First-principles data

[r2SCAN meta-GGA] indium zinc oxide (amorphous, 2 In per 1 Zn), In atom (bonded to 5 O; 3.09 Å from the defect) at an O vacancy holding one H (charge +1; as H on metal; the missing O was bonded to 3 In; nearest metals In at 2.0 Å, In at 2.3 Å, In at 2.4 Å, In at 3.1 Å and In at 3.2 Å) (remark: not checked against measurements; a learned potential made the glass; the structure isn't a minimum in HSE06; without the cell's charged background, about 0.2 eV higher per unit of positive charge; with the core hole its sign may differ): initial-state In 1s core-level binding energy shift relative to the In average in the defect-free film = 0.17 eV, In 1s BE shift (initial state only, same atom, defective minus pristine) = 0.13 eV
[PBEsol on r2SCAN geometries] Ni₃Si in #221, Ta_Si (remark: not checked against measurements): Ta impurity formation energy, referenced to bulk Ta and bulk Si = 0.85 eV
[PBEsol on HSE06 geometries] β-Ga₂O₃ in #12, Li_Ga–Zr_Ga, charge +1, spin 1, on the Ga site with 4 O at a mean 1.84 Å and the Ga site with 6 O at a mean 2.00 Å, about C1 symmetry: total spin-up minus spin-down population of the Ga atoms = -0.03 electrons, total spin-up minus spin-down population of the Li atoms = -0.01 electrons, total spin-up minus spin-down population of the O atoms = 2.04 electrons, total spin-up minus spin-down population of the Zr atoms = 0.00 electrons
[HSE06 hybrid DFT] 4H-SiC in P63mc, Sc on Si's site, 4H polytype, charge 0, spin 1/2, on the quasi-cubic site of Si, about Cs symmetry, nucleus: Si with 4 C at 1.86 to 1.89 Å, 4.5 Å from the atom with the most spin, mean of 2 alike (remark: rough, as it's sensitive to the k-mesh; the isotropic part lacks core polarization): ²⁹Si principal hyperfine coupling constant (smallest in magnitude) = 3.25 MHz, ²⁹Si A-tensor principal component of second-largest magnitude = 3.47 MHz, ²⁹Si A-tensor eigenvalue of greatest magnitude = -4.13 MHz
[PW6B95-D3(BJ)//ωB97X-D3(BJ)] gas-phase ligand exchange SiBr4 + Al(N(CH3)2)3 → SiBr3N(CH3)2 + Al(N(CH3)2)2Br (remark: not checked against measurements): activation enthalpy at 298 K relative to the separated reactants on the singlet surface = 2.5 kJ/mol
[r2SCAN+rVV10] Zn adatom (single) on α-cristobalite SiO₂(101), F density 4.9 nm⁻², unreacted on the surface (remark: this method missed its lab check): atomic binding energy to the surface, referenced to the atom in vacuum (positive if bound) = 0.14 eV
[HISS] monoclinic HfO₂ in #14, Ba_Hf–Hᵢ, spin state with total moment 1 μB for defect charge -2 and 0 μB for defect charge -3 (remark: one charge is never the lowest (negative U); such values missed their lab check): vertical emission energy for radiative capture of an electron by the defect in charge state -2 = 1.20 eV, E_opt (vertical), electron photoionization to the conduction band from charge -3 = 5.18 eV
[HISS] SiO₂ on (001)-oriented Si (structure model 2), Si dangling bond (backed by three Si, a centre of the Pb family) with added F near the interface, d_int = 1.1 Å (in Si, from interface #1) (remark: one site in one model; the site was built around H, so may be tight; a lower structure may be missing; not checked against measurements): energy released on binding a free F atom, with the defect in charge state 0 both before and after = 5.56 eV, F binding energy with respect to the isolated atom, Fermi energy at the valence-band edge of Si (positive if binding is favourable) = 5.56 eV, F detachment energy to a free atom (electron chemical potential at Si midgap, positive if bound) = 5.56 eV, F binding energy with respect to the isolated atom, Fermi energy at the conduction-band edge of Si (positive if binding is favourable) = 5.47 eV
[r2SCAN meta-GGA] anatase-phase TiO₂ (space group I41/amd) with 0.781% of the O atoms replaced by Cl (4.6×10²⁰ cm⁻³), periodic array of neutral dopants, at the undoped r2SCAN lattice, site symmetry m (remark: not checked against measurements; another form is close in energy, and other methods may prefer it): Δc/c upon cell relaxation = -0.114 %, relative linear expansion perpendicular to c expected on cell optimization = 0.259 %, doping-induced linear strain coefficient β (ε = βN) = 2.95 Å3, calculated bandgap shift caused solely by the dopants' lattice strain = -0.020 eV
[PBEsol on HSE06 geometries] c-Si, Bi_Si–Nᵢ, charge +1, spin 1/2, about Cs symmetry, nucleus: Si with 1 N at 1.73 Å and 3 Si at 2.30 to 2.56 Å, with the most spin (remark: sensitive to the k-mesh): spin-up minus spin-down electron count in the atom's Voronoi cell = 0.198 electrons
[HSE06-D3(BJ)//r2SCAN+rVV10] clean rutile GeO₂(110) surface, reaction Ge(acac)4* + 4 H* (on O) → Ge vacancy holding 4 H + Ge(acac)4(g) at a top Ge atom (originally bonded to 5 O), 1.43 nm² slab cell (remark: not checked against measurements; crowded by its periodic images; sensitive to the slab's thickness): desorption energy (E_des) of the etch product = 3.36 eV
[RPBE on r2SCAN geometries] single interstitial Li atom in a-Ni₅₀Ta₅₀, geometry-optimized from the largest cavities, site average (remark: not checked against measurements; a learned potential made the glass): solution energy with bulk lithium as the reference state = 1.10 eV, dissolution energy at the saddle point of the lowest-barrier hop, relative to bulk Li = 2.21 eV
[HSE06 hybrid DFT] nitrogen substituting for silicon with added hydrogen close to the interface between Si₄O₅N₂ and Si(001), d_int = 3.9 Å (in Si, from interface #1) (remark: one site in one model; not checked against measurements): BE w.r.t. interstitial H at 5.5 Å into Si (BE > 0 if bound, E_F = E_VBM of Si) = 1.45 eV, BE vs. interstitial H at depth 5.5 Å in Si (E_F at Si midgap, positive = bound) = 2.19 eV, E_b (relative to H_i at 5.5 Å depth in Si, E_F = E_C of Si, positive if bound) = 1.96 eV
[LAK on r2SCAN+rVV10 geometries] 2H-MoSe2 (P63/mmc) with F on 6.25% of the Se sites (2.0×10²¹ cm⁻³), bulk layered crystal, periodic array of neutral dopants, at the undoped r2SCAN+rVV10 lattice, site symmetry m, no spin-orbit coupling (remark: not checked against measurements; another form is close in energy, and other methods may prefer it; other states lie between the host-like edges): calculated doped-minus-undoped band gap difference using the host-like band edges = 0.045 eV
[PBEsol on HSE06 geometries] wurtzite AlN, S_N–Ti_Al, charge 0, spin 1, about C3v symmetry, nucleus: Ti with 4 N at 2.04 to 2.42 Å and 1 S at 2.35 Å, part of the defect and with the most spin: spin-up minus spin-down electron count in the atom's Voronoi cell = 1.319 electrons
[transition-state theory on r2SCAN+rVV10] H-free amorphous silicon oxycarbide with 9 at.% C (Si₄₂C₁₀O₆₄ model), reaction Si-O + H2S → Si-SH + H-O of one molecule with one Si-O bond, attack at Si 4-fold coordinated by O, leaving O 2-fold coordinated by Si with a 133° bond angle, one 1.67 Å bond chosen for low TS and product energies (remark: not checked against measurements; the glass is a bond-switching model; may be several orders of magnitude too high; no tunnelling or back reaction): log10(k/s⁻¹) at 25 °C, with the molecule already next to the bond = -4.9, log₁₀ of the pseudo-first-order rate constant per bond in s⁻¹, in equilibrium with gas at 1 bar and 25 °C = -5.0
[r2SCAN+rVV10] anatase TiO₂(001) surface hydroxylated with 4.7 singly coordinated (terminal) OH per nm², reaction O-H* + Ti(OMe)4 → O-Ti(OMe)3* + MeOH (first ligand exchange), in-plane supercell area 1.28 nm²: ZPE correction to the activation barrier, relative to the adsorbed state = 0.04 eV, difference in zero-point energy between the transition state and the separated reactants = 0.07 eV, zero-point energy correction to the adsorption energy before reaction = 0.03 eV, zero-point energy correction to the reaction energy from the separated reactants to the separated products = -0.01 eV
[r2SCAN ΔSCF on r2SCAN+rVV10 geometries] clean In₀.₅Ga₀.₅As(110), surface In atom (bonded to 2 As, and to F and Cl of the adsorbate; 0.7 Å below the adsorbate-free surface's top heavy atom) beside reacted ClF3 (split into Cl (on As and In), F (on Ga), F (on In) and F (on Ga and In)), adsorbed at a surface density of 0.69 × 10¹⁴ per cm² (remark: its lab check passed, but had no case like this; the alloy is an ordered stand-in; its calibration, in a metal, may not carry over; other products may be lower): In 3d5/2 binding energy (referenced to the vacuum level of the adsorbate-free surface, calibrated to one measured line) = 449.62 eV
[r2SCAN+rVV10] a bilayer of SnSSe (S-Sn-Se from the bottom) on HfSe2 with its upper layer shifted 1/6 of the cell's long diagonal from AbC CaB stacking, sites lettered from the bottom, anions in capitals, strained to a common lattice, AbC AbC is at 1/3 (remark: not checked against measurements): total energy referenced to the AbC AbC stacking order = 54.53 meV per unit cell, vdW gap d_vdW (atomic plane to atomic plane) = 3.455 Å, electrostatic potential jump from the vacuum below to the vacuum above = 331.8 mV
[r2SCAN meta-GGA] RuSi in #221, Brᵢ, a further low-energy defect structure, host Si dislodged to an off-lattice position by Br taking its site, 8 Ru and 7 Si around the Br atom, which lies 0.13 Å from the closest ideal Si site (remark: not checked against measurements; the small cell strains the interstitial, raising its energy): relative energy above the r2SCAN lowest-energy site, where Br has 2 Si and 4 Ru nearest neighbors and host Si atoms are relaxed off their lattice sites, no ZPE = 0.20 eV
[r2SCAN+rVV10 on rev-vdW-DF2 geometries] bare rutile SnO2(110), ordered monolayer of the phosphonic acid C11H23O3P (R-PO(OH)2 → RPO3H* + H*, R = undec-10-enyl, H* on a surface anion), 2.33 molecules per nm², 1 per cell (remark: this kind of calculation missed its lab check; sensitive to the slab's thickness; such changes were mostly too negative; protons moved, so the layer isn't quite the equation's product): surface-dipole contribution to the work function change on coating (vacuum-level step, no band bending) = -1.17 eV
[LAK on r2SCAN geometries] indium zinc oxide (amorphous, 1 In per 2 Zn), Zn atom (bonded to 4 O at 1.94 to 2.07 Å), quenched, defect-free, sample ID 7 (remark: such values missed their lab check; a learned potential made the glass): electric quadrupole interaction constant C_Q(⁶⁷Zn) = 12.8 MHz
[LAK ΔSCF on r2SCAN geometries] gallium zinc oxide (amorphous, 2 Ga per 1 Zn), O atom (neighbours Ga at 1.86 Å (which has 4 O), Ga at 1.89 Å (4 O), Ga at 2.00 Å (4 O); 2.58 Å from the defect) at an O vacancy holding one H (charge +1; as H on metal; the missing O was bonded to 2 Ga and 1 Zn; nearest metals Ga at 1.7 Å, Zn at 1.8 Å, Ga at 3.0 Å, Zn at 3.3 Å and Ga at 3.5 Å) (remark: not checked against measurements; a learned potential made the glass; without the cell's charged background, about 0.2 eV higher per unit of positive charge): core-electron binding energy shift ΔCEBE of O 1s from the O mean in the defect-free film = 0.19 eV
[r2SCAN+rVV10] antipolar orthorhombic HfO₂ (space group Pbca) with substitutional lanthanum at 6.25% of cation sites, charge-compensating vacancies at 1.56% of O sites and uncompensated vacancies at another 1.56% of O sites, relaxed lattice parameters and positions (zero stress), one Hf₃₀La₂O₆₂ SQS, no configurational averaging: mean q_B(La) = 2.04 e, mean q_B(Hf) = 2.69 e, mean q_B(O) = -1.37 e